[r²SCAN] MgTi3O7 in P-1, (-121) surface: surface energy σ = 0.96 J/m^2
[PBE0] LiBa7Ca8(O2)16 in P1 (remark: the magnetic order is undecided): maximum magnetic moment on an individual atom = 0.30 μB, magnetization = 0.02 T
[r²SCAN] trigonal Ni2Tl3 in P-3m1, no. 164: volume per atom = 19.5 Å^3/atom
[r²SCAN] tetragonal MgAs2O6 in P42/mnm, no. 136: volume per atom = 9.4 Å^3/atom
[GGA-PBEsol] (10-14) hR24-tungsten triboride surface in R-3m, no. 166: work function φ = 4.96 eV
[a learned potential, in random cells that it relaxed and DFT didn't] tetragonal Fe3NiAl4 in P4/mmm, no. 123, pair: Fe Ni: ordering energy from a machine-learning potential, with cells relaxed by the potential rather than by DFT = -1 meV atom⁻¹
[HSE] Be4ThN4 in I41/amd: calculated Eg (direct) = 2.74 eV, calculated band gap including spin-orbit coupling = 2.64 eV
[r²SCAN] tetragonal Hf4PdAu in P4/mmm, no. 123: bulk modulus B0 = 144 GPa